Within derived from G0W0 with the Bethe-Salpeter equation (from r2SCAN), YH<sub>2</sub>Cl (P2<sub>1</sub>/m) is found to have a theoretical absolute difference between the optical band gap and 4.4 eV of 0.13 eV.